| Formula | Space group | System | Method | net spin moment [Bohr magnetons per atom] |
|---|---|---|---|---|
| Co2NiSn2S2 | C2/m | -2.25% biaxial strain in the (001) plane | PBE | 0.1 |